DFT results

Within transition-state theory on r2SCAN+rVV10, the reaction HfCl4 → HfCl3* + Cl* at a full inhibitor layer of 1,3-diisopropylimidazol-2-ylidene (bound by IiPr → C9H15N2* + ½ H2; 1.9 per nm²) on bare (0001) face of ruthenium (1.57 nm² cell, gas at 10 Pa) (remark: not checked against measurements; an unconfirmed saddle; the inhibitors move aside, over an unknown barrier; with estimated vibrations) is found to have an Arrhenius Ea of the reaction from the adsorbed state at 250 °C of 1.15 eV, a log10 A (s⁻¹), reaction from the adsorbed state, 250 °C of 12.0, a log10[k(250 °C)/s⁻¹] for the adsorbed precursor state reacting of 0.9, a log10 of the reverse rate constant in s⁻¹ at 250 °C of -2.8 and a decadic logarithm of the reaction probability per incident molecule at 250 °C of -11.9.

Within transition-state theory on rev-vdW-DF2//r2SCAN+rVV10, tetrakis(dimethylamido)hafnium adsorbed on a full inhibitor layer of (dimethylamino)trimethylsilane (bound by SiMe3(NMe2) + H* → SiC3H9* + C2H7N; 2.8 per nm²), less one molecule per cell, on Co native oxide surface model: wurtzite CoO(0001), 5.7 OH/nm², all bridging (1.40 nm² cell, gas at 10 Pa) (remark: not checked against measurements; this method nearly closes the oxide's gap; with estimated vibrations) is found to have a log10 of the equilibrium fractional coverage of the molecular (non-dissociated) precursor state at 250 °C, ignoring its reactions of -18.6.

Within transition-state theory on rev-vdW-DF2//r2SCAN+rVV10, tricarbonyl(trimethylenemethane)ruthenium adsorbed on a full inhibitor layer of diethyl disulfide (bound by Et2S2 → 2 C2H5S*; 2.8 per nm²) on bare TiN(100) (1.78 nm² cell, gas at 10 Pa) (remark: not checked against measurements; its electronic state is in doubt; with estimated vibrations) is found to have a log10 of the equilibrium fractional coverage of the molecular (non-dissociated) precursor state at 250 °C, ignoring its reactions of -10.6.

The reaction [C3H7O]* + HfCl4 → Cl* + [C3H7O]HfCl3 at a full inhibitor layer of isopropanol (bound by iPrOH + OH* → C3H7O* + H2O; 5.0 per nm²) on amorphous HfO2 with 6.7 OH per 100 Å² of surface (1.19 nm² cell) was studied in r2SCAN+rVV10 (remark: one patch of a glass that a learned potential made; other bonds change too), where its q_Bader of the reacting O atom at the transition state equals -1.21 e and its q_Bader of the reacting Cl atom at the transition state equals -0.73 e.

Within transition-state theory on r2SCAN+rVV10, MoCl5 adsorbed on a full inhibitor layer of octylphosphonic acid (bound by OctPO3H2 → PC8H18O3* + ½ H2; 5.4 per nm²), less one molecule per cell, on bare W(110) (1.48 nm² cell) (remark: not checked against measurements; the adsorbed precursor is ionized, so this holds only at about one per cell; the reference layer relaxed to a lower form; with estimated vibrations) is found to have a molecular desorption activation energy from the local Arrhenius slope at 400 °C of 1.47 eV, a log10 of the attempt frequency for molecular desorption in s⁻¹ at 400 °C of 16.8, a log10 of the rate constant for non-dissociative desorption in s⁻¹ at 250 °C of 2.7, a log10 of the rate constant for non-dissociative desorption in s⁻¹ at 400 °C of 5.9 and a log10 of the rate constant for non-dissociative desorption in s⁻¹ at 550 °C of 7.8.

The reaction Ru(dmbd)(CO)2* + H2 → RuH(dmbd)(CO)2* + H* (with that H on an atom that held the fragment) on amorphous MoO3 with 4.1 OH per nm² (a model of molybdenum's native oxide), carrying the product of Ru(dmbd)(CO)3 → Ru(dmbd)(CO)2* + CO (1.46 nm² cell, gas at 10 Pa) was studied in transition-state theory on rev-vdW-DF2//r2SCAN+rVV10 (remark: not checked against measurements; from a constrained structure, not a true saddle; its electronic state is in doubt; one patch of a glass that a learned potential made; the precursor's own reaction is doubtful; the reference surface relaxed to a lower form; with estimated vibrations), where its log10 of the reverse rate constant in s⁻¹ at 250 °C equals 1.6.

Within r2SCAN+rVV10, the reaction N-H* + MoO2Cl2 → N-MoOCl2(OH)* at a full inhibitor layer of butanethiol (bound by BuSH + NH2* → C4H9S* + NH3; 3.4 per nm²), less one molecule per cell, on (2×1)-reconstructed Si(100) with each dimer capped by one NH2 and one H (NH2 groups all on the same side of the row) (1.18 nm² cell) is found to have a reacting H-O distance at the transition state of 1.08 Å, a reacting Mo-N distance at the transition state of 2.26 Å and a reacting N-H distance at the transition state of 1.53 Å.

Within optB88-vdW//r2SCAN+rVV10, the reaction O-H* + HfCl4 → O-HfCl3* + HCl at a full inhibitor layer of (dimethylamino)trimethylsilane (bound by SiMe3(NMe2) + H* → SiC3H9* + C2H7N; 2.8 per nm²) on hydroxylated wurtzite ZnO(0001) (5.6 bridging OH/nm²) (1.44 nm² cell) (remark: not checked against measurements; a surface atom is drawn up, over an unknown barrier; other bonds change too; the polar slab has an unscreened field) is found to have a ΔEr for non-interacting reactants going to non-interacting products of -0.83 eV.

Within HSE06-D3(BJ)//r2SCAN+rVV10, the reaction C2H3O2* + H2 → AcOH + H* at a full inhibitor layer of acetic acid (bound by AcOH + OH* → C2H3O2* + H2O; 3.4 per nm²) on amorphous WO3 with 4.1 OH per nm² (a model of tungsten's native oxide) (1.46 nm² cell) (remark: r2SCAN+rVV10 missed its lab check on layers' densities and losses; from a constrained structure, not a true saddle; one patch of a glass that a learned potential made; the reference surface relaxed to a lower form) is found to have an energy barrier with respect to the adsorbed state of 1.02 eV and an ETS relative to the separated reactants of 0.90 eV.

Within transition-state theory on r2SCAN+rVV10, bis(ethylcyclopentadienyl)ruthenium adsorbed on a full inhibitor layer of imidazole (bound by imidazole → C3H3N2* + ½ H2; 6.1 per nm²), less one molecule per cell, on bare Cu(111) (1.48 nm² cell, gas at 10 Pa) (remark: not checked against measurements; with estimated vibrations) is found to have a log10 of the equilibrium fractional coverage of the molecular (non-dissociated) precursor state at 250 °C, ignoring its reactions of -7.6.

Within transition-state theory on r2SCAN+rVV10, methoxo(methyl)bis(methylcyclopentadienyl)hafnium adsorbed on bare TiSi2(001) in the C54 phase (1.57 nm² cell) (remark: not checked against measurements; a lower, reacted state exists; the slab has a lower form) is found to have a molecular desorption activation energy from the local Arrhenius slope at 250 °C of 1.72 eV, a log10 of the attempt frequency for molecular desorption in s⁻¹ at 250 °C of 21.5, a log10 of the rate constant for non-dissociative desorption in s⁻¹ at 150 °C of 1.0, a log10 of the rate constant for non-dissociative desorption in s⁻¹ at 250 °C of 4.9, a log10 of the rate constant for non-dissociative desorption in s⁻¹ at 350 °C of 7.6 and a log10 of the rate constant for non-dissociative desorption in s⁻¹ at 450 °C of 9.5.

The reaction CoCp2 → Co(C5H5)* + C5H5* (CoCp2 = bis(cyclopentadienyl)cobalt) on bare (110) face of molybdenum (1.12 nm² cell, gas at 10 Pa) was studied in transition-state theory on rev-vdW-DF2//r2SCAN+rVV10 (remark: this method missed its lab check on sticking probabilities; crowded by its periodic images; from a constrained structure, not a true saddle; the adsorbed molecule has a nearly broken bond; with estimated vibrations), where its log10 of the net rate per site in s⁻¹ at 150 °C, for this reaction in the absence of competing ones equals -2.8, its log10 of the net rate per site in s⁻¹ at 250 °C, for this reaction in the absence of competing ones equals 0.2, its log10 of the net rate per site in s⁻¹ at 350 °C, for this reaction in the absence of competing ones equals 2.3 and its log10 of the net rate per site in s⁻¹ at 450 °C, for this reaction in the absence of competing ones equals 3.5.